Calculated properties

RPBE//r2SCAN+rVV10 gives the reaction Si2Cl6 → SiCl3* + SiCl3* (dissociative adsorption; SiCl3 = trichlorosilyl) on bare MgO film surface, (100) orientation (A = 1.41 nm² per surface cell) (remark: not checked against measurements) a reaction energy from separated reactants to product of 0.32 eV.
B2GP-PLYP-D3(BJ)//ωB97X-D3(BJ) gives the gas-phase dissociative ionization e⁻ + WCl5(NEt2) → WCl4(NEt2) + Cl⁺ + 2 e⁻ (remark: not checked against measurements) a thermodynamic threshold (T = 0 K) of 15.31 eV.
PBEsol on HSE06 geometries gives Mg on Al's site next to interstitial H in wurtzite AlN (P63mc) (charge -1, spin 1/2, about Cs symmetry, nucleus: Mg with 4 N at 2.02 to 2.05 Å, part of the defect, 2.32 Å from the atom with the most spin) (remark: this charge is never the stable one; the isotropic part lacks core polarization) an isotropic hyperfine constant a(²⁵Mg) of -0.95 MHz and an axial component b of the ²⁵Mg hyperfine tensor (A∥ = A_iso + 2b) of -0.22 MHz.
r2SCAN+rVV10 predicts that a single Pd atom adsorbed on Pt(111) (remark: the program warned about an electronic state) has a shortest distance to an Pt atom at the most stable adsorption site of 2.57 Å, a vertical adatom height in the most favourable adsorption site, referenced to the clean surface's outermost atom of 1.93 Å, a Bader partial charge at the energetically preferred site of 0.15 e, an unsigned Hirshfeld spin moment of the adatom in its ground-state adsorption site of 0.00 Bohr magnetons and an E_hcp − E_fcc of 0.175 eV.
rev-vdW-DF2 gives the reaction Rh(acac)(cod)* → Rh(cod)* + acac* on Rh(111) precovered with 23.5 B per nm² (1.57 nm² cell, acac: acetylacetonate, cod: 1,5-cyclooctadiene) (remark: this method missed its lab check on clean surfaces' barriers; the layer has a lower arrangement that the search missed; the barrier may be far too high, as the path may not begin at the reactant's lowest pose; the saddle has no imaginary mode on a rigid slab; the surface itself rearranges; the search may have missed a lower arrangement of the layer; DFT didn't follow the whole path; the saddle is mainly another motion than the bond's breaking) a transition-state energy referenced to the vapour-phase reactant of -2.16 eV.
r2SCAN+rVV10 gives one Li adatom on free-standing monolayer 1H-MoS2 with two S vacancies, one per face at the closest possible separation, under 6% biaxial tensile strain (where the atom settles on the sheet) a Bader charge on the Li atom of 0.91 e, a local magnetic moment on the Li atom from Hirshfeld partitioning of 0.01 Bohr magnetons, a net spin magnetization of 1 Bohr magnetons, a nearest-neighbor Li–S distance of 2.49 Å and a nearest-neighbor Li–Mo distance of 3.04 Å.
ωB97M-V/SMD//B3LYP-D4 with 12 explicit outer waters predicts that the ligand-exchange equilibrium [WO2(C2O4)(OH)(H2O)]⁻ + C2H2O4 ⇌ [WO2(C2HO4)(C2O4)(H2O)]⁻ + H2O in water (ligand, in any protonation state: oxalate) (remark: not checked against measurements, and ωB97M-V/SMD's mean absolute error on binding constants is 2.5 log units; a structure keeps a stray imaginary mode; a species may have a lower form) has a log Keq at 25 °C of -6.4 and a standard-state reaction Gibbs free energy (25 °C) of 36.3 kJ mol⁻¹.
PBEsol ΔSCF on r2SCAN+rVV10 geometries gives a Cl atom (bonded to Hf, and to Si of the surface; one of 2 alike) of intact adsorbed HfCl4 on bare 4H-SiC(11-20) (coverage 0.93 per nm²) (remark: not checked against measurements) a Cl 2p3/2 XPS chemical shift referenced to the Cl atom bonded to Hf in the free HfCl4 molecule of -0.89 eV.
hybrid DFT (HSE06) predicts that the Ag interstitial in indium nitride (remark: a lower state may be missing; this method missed its lab check) has a maximum stable charge state of 1 e and a lower limit of the stable charge states of 0.00 e.
r2SCAN on r2SCAN+rVV10 geometries gives a surface O atom (bonded to Ga, and to Hf of the adsorbate; 0.8 Å above the adsorbate-free surface's top heavy atom) beside the adsorbed product of the step Hf(NMe2)4 → Hf(NMe2)3* + NMe2* on beta-Ga2O3 (010) (clean surface) (0.73 nm⁻² coverage) (remark: the surface is metastable, as it has a lower form; the product may have lower forms) a Bader effective charge of oxygen in the ground state of -1.25 e and a QTAIM charge of O in the presence of the core hole, including the hole's charge of -0.74 e.
DFT (r2SCAN) predicts that O on N's site with added H near the interface of Al2O3 on GaN(0001) (6.2 Å deep in GaN, interface 2, N-face (000-1) GaN/Al2O3) (remark: one site in one model; a metastable level in HSE06; the passivant doesn't stay bonded at the defect; the same calculation in HSE06 missed its lab check) has a defect transition level (+1/0) above EV of GaN of 0.61 eV.
TASK gives Ni3Sn4 (No. 12) (remark: not checked against measurements) a G/A (ballistic) across (111) of 0.568 ×10¹⁵ S/m² and an orientation-averaged ballistic conductance per unit area of 0.526 ×10¹⁵ S/m².
harmonic transition-state theory on RPBE//rev-vdW-DF2 predicts that the reaction Mo(C6H6)2* → Mo(cyclo[CCHCHCHCHCH])(C6H6)* + H* on Mo(321) precovered with 10.8 O per nm² (in-plane cell area 1.67 nm²) (remark: includes a transfer of charge that depends on the cell, and is probably overstated; an adsorbed state may be short-lived; it may split as it lands; may be too fast, as any rise to the separated fragments isn't counted) has a log10 of the forward rate coefficient in s⁻¹ at 200 °C of 0.5, a log10 of the forward rate coefficient in s⁻¹ at 300 °C of 2.6 and a log10 of the forward rate coefficient in s⁻¹ at 400 °C of 4.0.
r2SCAN on r2SCAN+rVV10 geometries gives a surface O atom (bonded to Y, and to Ti of the adsorbate; 0.7 Å above the adsorbate-free surface's top heavy atom) beside the adsorbed product of the step O-H* + Ti(NMe2)4 → O-Ti(NMe2)3* + HNMe2 on (111) facet of Y2O3 in the bixbyite structure, hydroxylated to 3.1 bridging OH per nm² (0.52 nm⁻² coverage) (remark: the product may have lower forms) a Bader effective charge of oxygen in the ground state of -1.16 e and a QTAIM charge of O in the presence of the core hole, including the hole's charge of -0.72 e.
binary-encounter-Bethe (BEB) theory on G0W0 levels//ωB97X-D3(BJ) predicts that gaseous Ru(CO)4(py) (name: tetracarbonyl(pyridine)ruthenium) (remark: not checked against measurements) has a total ionization cross section at an incident electron energy of 50 eV of 29.0 Å², a total ionization cross section at an incident electron energy of 70 eV of 31.4 Å², a total ionization cross section at an incident electron energy of 100 eV of 31.3 Å², a total ionization cross section at an incident electron energy of 200 eV of 25.8 Å², a total ionization cross section at an incident electron energy of 500 eV of 15.6 Å² and a total ionization cross section at an incident electron energy of 1000 eV of 9.61 Å².
DFT (r2SCAN) gives a vacancy on the S sublattice next to a C atom occupying a S lattice site in 2H-tungsten disulfide (2H polytype, at the measured lattice, charge -1, Cs but nearly C3v symmetry, atom: the defect's C, with 3 W as neighbours) a highest single-atom vibrational wavenumber with all other atoms frozen of 763 cm-1, a second-highest vibrational wavenumber from the single-atom partial Hessian (all other atoms frozen) of 757 cm-1 and a ν̃_E (softest axis, all other atoms fixed) of 522 cm-1.
a mean-field microkinetic model on r2SCAN+rVV10//rev-vdW-DF2 (worse than guessing on published processes) gives thermal (plasma-free) ALD of W on W(110), W(C6H6)2 + N2H4 chemistry (doses: 10 Pa for 2 s then 100 Pa for 10 s, with 5 s purges) (remark: this model missed its lab check; the model has no sink for the precursor's carbon, so any that stays limits growth; saturation is unsure, as dense layers rebuild the surface; no growth of W, with solid WC favoured; that may be false, as this functional puts deposition too far uphill) a net W growth per cycle at 300 °C of 0.00 atoms/nm² and a net W growth per cycle at 400 °C of 0.00 atoms/nm².
r2SCAN+rVV10 gives the etch step (*N)2SiF2 + HF(g) + NH3(g) → (*N)SiF3 + *NH + NH3(g) (HF breaking the Si-N back bond, with NH3 as the proton's relay; once the site has reacted with 1 HF; the site also has a dative bond to *NH2) on β-Si3N4(0001) with F and NH coverages of 6.0 and 6.0 nm⁻² (simulation cell of 1.50 nm²) (remark: charges from the smooth valence density) a q_Bader(reacting Si) at the TS of 3.17 e and a q_Bader(reacting F) at the TS of -0.78 e.
HSE06 ΔSCF on r2SCAN+rVV10 geometries predicts that a C atom (bonded to 3 H and C; one of 6 alike) of intact adsorbed SiH2(NHtBu)2 on SiO2 (amorphous, dried, strained and exposed Si, free OH: 1.4/nm²) (0.69 nm⁻² coverage) (remark: its lab check passed, but had no case like this; one small patch, and a learned potential made the glass; the surface is metastable, as it has a lower form) has a C 1s binding energy (referenced to the vacuum level of the adsorbate-free surface, calibrated to one measured line) of 290.86 eV.
DFT (r2SCAN) gives diffusion of interstitial P in titanium trialuminide (No. 139) (kick-out of Al by P, highest saddle point for 3D diffusion, P coordinated by 5 Al and 2 Ti, host Al atoms displaced from their lattice sites) an energy ħω of the lower of the two P modes transverse to the diffusion path (frozen lattice) of 35 meV and a higher vibrational energy ħω of P perpendicular to the migration path (host atoms fixed) of 62 meV.
r2SCAN+rVV10 gives an antipolar o-HfO2 (100) film (Pbca, freestanding, 6 cation layers thick) (indexed with a = 10.0 Å, b = 5.2 Å, c = 5.0 Å, coverage of 2 HF per 26 Å² on each surface) (remark: not checked against measurements; the bare film is only metastable; sensitive to the arrangement of H) an ionisation energy change ΔIE from the bare film (bulk band-edge reference, two-face average) of 0.13 eV.
DD-PBE0 on HSE06 geometries gives a F atom occupying an O lattice site next to a F atom occupying an O lattice site in rutile titanium dioxide (No. 136) (charge +1, spin 1/2, about C1 symmetry, nucleus: F with 3 Ti at 2.12 to 2.14 Å, part of the defect, 6.78 Å from the atom with the most spin) (remark: this charge is never the stable one) a Fermi contact hyperfine constant for ¹⁹F of -0.06 MHz, a ¹⁹F axial hyperfine parameter (A∥ − a_iso)/2 of 0.21 MHz and a net unpaired spin inside the atomic Voronoi polyhedron of 0.000 electrons.
hybrid DFT (HSE06) gives a vacancy on the Hf sublattice next to a W atom occupying a Hf lattice site in ordered Hf0.5Zr0.5O2 (No. 7) (polar orthorhombic phase, Hf and Zr in alternate (001) planes, charge -3, spin 1/2, about C1 symmetry, nucleus: Zr with 7 O at 2.03 to 2.26 Å, 3.42 Å from the atom with the most spin) (remark: not checked against measurements; the sign means little, as η is near 1) a CQ(⁹¹Zr) of -22.6 MHz and an asymmetry of the EFG tensor of 0.98.
r2SCAN+rVV10 gives sphalerite-type GaN with Li and Ti occupying 8.33% and 16.7% of the cation sublattice, respectively (0 GPa, Ga36Ti8Li4N48 quasirandom supercell, single configuration) (remark: not checked against measurements) a unit-cell edge length a of 4.512 Å.